Calculated properties

Hg2Mg2Sr in No. 139, (100) biaxial strain, ε∥ = +2.4%, ε⊥ = 0
functional: r2SCAN
mean nearest-neighbor separation: 3.040 Å
minimum first-shell coordination distance d_min of Sr: 3.567 Å
longest Sr bond length in the first coordination shell: 4.037 Å

Al2Nb5W in No. 115, in the WMo5Al2 lattice
functional: r2SCAN
mean nearest-neighbor separation: 2.526 Å
avg. NN distance at the Nb site (14 neighbors): 2.879 Å

AlBa2P2 in No. 36, in the Ba2InP2 lattice
functional: r2SCAN
mean nearest-neighbor separation: 2.748 Å
avg. NN distance at the Al site (3 neighbors): 2.425 Å

Rh5Hf in No. 65, in the TiRh5 lattice
functional: r2SCAN
mean nearest-neighbor separation: 2.668 Å
avg. NN distance at the Hf site (12 neighbors): 2.716 Å

Cu3In2Sn3 in R-3m, on the lattice of Ag3In2Sn3
functional: r2SCAN
remark: doubtful: the k-mesh, or the interpolation on it, may be too coarse
mean nearest-neighbor separation: 2.987 Å

Co6Pd2SiGe3 in P3m1, on the lattice of Co6Ni2SiGe3
functional: PBEsol
mean nearest-neighbor separation: 2.302 Å
avg. 1NN shell distance (Pd site): 2.610 Å

InAg4Sc5 in No. 123, (001) biaxial strain, ε∥ = +2.25%, ε⊥ = 0
functional: r2SCAN
mean nearest-neighbor separation: 3.012 Å
minimum first-shell coordination distance d_min of In: 3.139 Å
longest In bond length in the first coordination shell: 3.588 Å

PbSn3O8 in No. 71, in the Mo3PbO8 lattice
functional: r2SCAN
mean nearest-neighbor separation: 2.060 Å
avg. NN distance at the Sn site (6 neighbors): 2.072 Å

potassium cobalt fluoride in No. 123, under uniaxial strain of +1.5% in the [001] direction, other dimensions fixed
functional: r2SCAN
mean nearest-neighbor separation: 2.186 Å
minimum first-shell coordination distance d_min of K: 2.842 Å
longest K bond length in the first coordination shell: 2.879 Å

wurtzite MgTe in P63mc, -4.5% uniaxial strain along [11-20], other dimensions held
functional: HSE06
mean nearest-neighbor separation: 2.749 Å
minimum first-shell coordination distance d_min of Te: 2.749 Å
longest Te bond length in the first coordination shell: 2.766 Å

TiAsO4F in No. 12, in the HfAsO4F lattice
functional: HSE06
mean nearest-neighbor separation: 1.738 Å
avg. NN distance at the Ti site (8 neighbors): 2.243 Å

magnesium germanium nitride in No. 166, under uniaxial strain of +1% in the [1-100] direction, other dimensions fixed
functional: HSE06
mean nearest-neighbor separation: 2.070 Å
minimum first-shell coordination distance d_min of Ge: 2.027 Å
longest Ge bond length in the first coordination shell: 2.044 Å

ZrCdN2 in No. 141, under uniaxial strain of +1.5% in the [001] direction, other dimensions fixed
functional: HSE06
mean nearest-neighbor separation: 2.236 Å
minimum first-shell coordination distance d_min of N: 2.217 Å
longest N bond length in the first coordination shell: 2.293 Å

alpha-titanium trichloride, in the VCl3 lattice
functional: r²SCAN+rVV10
mean nearest-neighbor separation: 2.411 Å
avg. NN distance at the Ti site (6 neighbors): 2.412 Å

Y6P3As2Bi in C2/m, on the lattice of La6P3As2Bi
functional: r2SCAN
mean nearest-neighbor separation: 2.991 Å
avg. NN distance at the Y site (6 neighbors): 3.105 Å

V2TaS3Se3 in No. 8, in the TaMo2S3Se3 lattice
functional: rev-vdW-DF2
mean nearest-neighbor separation: 2.435 Å
avg. NN distance at the V site (6 neighbors): 2.454 Å

CuTiB in No. 164, (0001) biaxial strain, ε∥ = +3%, ε⊥ = 0
functional: r2SCAN
mean nearest-neighbor separation: 2.212 Å
minimum first-shell coordination distance d_min of B: 1.776 Å
longest B bond length in the first coordination shell: 1.776 Å

CdAu5 in No. 189
functional: r2SCAN
mean nearest-neighbor separation: 2.915 Å
cell length a: 5.056 Å
c lattice constant: 4.857 Å
avg. NN distance at the Cd site (12 neighbors): 2.940 Å

Pt10TiTa in No. 47, in the TaTiIr10 lattice
functional: r2SCAN
mean nearest-neighbor separation: 2.699 Å
avg. NN distance at the Pt site (12 neighbors): 2.746 Å

Pd4MoW in No. 123, +1.5% shear deformation between [001] and [110]
functional: r2SCAN
mean nearest-neighbor separation: 2.731 Å
minimum first-shell coordination distance d_min of Mo: 2.729 Å
longest Mo bond length in the first coordination shell: 2.757 Å

α-WB in I41/amd, +1% biaxial strain in the (110) plane, other dimensions held
functional: r2SCAN
mean nearest-neighbor separation: 2.109 Å
minimum first-shell coordination distance d_min of B: 1.897 Å
longest B bond length in the first coordination shell: 1.897 Å

Y4Bi2Se9 in P-1, on the lattice of Bi2Sb4Se9
functional: r²SCAN+D3(BJ)
mean nearest-neighbor separation: 2.784 Å
avg. NN distance at the Y site (6 neighbors): 2.864 Å

monoclinic copper germanium sulfide, +3.38% shear deformation between [001] and [010]
functional: HSE06
mean nearest-neighbor separation: 2.244 Å
minimum first-shell coordination distance d_min of Ge: 2.183 Å
longest Ge bond length in the first coordination shell: 2.331 Å

niobium pentoxide in No. 12, +4.5% shear deformation between [001] and [010]
functional: HSE06
mean nearest-neighbor separation: 1.843 Å
minimum first-shell coordination distance d_min of O: 1.805 Å
longest O bond length in the first coordination shell: 1.899 Å

B2 RuHf in No. 221, under uniaxial strain of +3% in the [111] direction, other dimensions fixed
functional: r2SCAN
mean nearest-neighbor separation: 2.802 Å
minimum first-shell coordination distance d_min of Hf: 2.802 Å
longest Hf bond length in the first coordination shell: 2.877 Å

SnCoLa5 in No. 123, (001) biaxial strain, ε∥ = -3.6%, ε⊥ = 0
functional: r2SCAN
mean nearest-neighbor separation: 3.042 Å
minimum first-shell coordination distance d_min of Co: 2.895 Å
longest Co bond length in the first coordination shell: 2.895 Å

Pd9NiAg2 in P4/mmm, on the lattice of Pd9NiIn2
functional: PBEsol
mean nearest-neighbor separation: 2.728 Å
avg. NN distance at the Ag site (12 neighbors): 2.791 Å

Mo2W2S5Te3 in No. 156, under uniaxial strain of -2.4% in the [11-20] direction, other dimensions fixed
functional: r²SCAN+D3(BJ)
mean nearest-neighbor separation: 2.477 Å
minimum first-shell coordination distance d_min of W: 2.402 Å
longest W bond length in the first coordination shell: 2.710 Å

Al2PtTa4Nb in No. 6, in the NbMo4PtAl2 lattice
functional: r2SCAN
mean nearest-neighbor separation: 2.554 Å

PbCdAu2S3Te in No. 8
functional: PBEsol
remark: doubtful: the cell's symmetry or starting geometry may have kept it from a lower structure
mean nearest-neighbor separation: 2.512 Å
avg. NN distance at the Au site (4 neighbors): 2.506 Å

Mo4ZrHfO16 in No. 12, under uniaxial strain of +3% in the [100] direction, other dimensions fixed
functional: PBEsol
mean nearest-neighbor separation: 1.788 Å
minimum first-shell coordination distance d_min of Zr: 2.071 Å
longest Zr bond length in the first coordination shell: 2.085 Å

Sn2Nb5V in No. 115, (100) plane strained biaxially by +0.8%
functional: r2SCAN
remark: doubtful: the cells may differ in a second way, such as a distortion that only some of them made, so their differences needn't come from the stated change
mean nearest-neighbor separation: 2.659 Å
minimum first-shell coordination distance d_min of Sn: 2.918 Å
longest Sn bond length in the first coordination shell: 2.966 Å
lattice strain Δd/d0 of the (100) planes: -0.989 %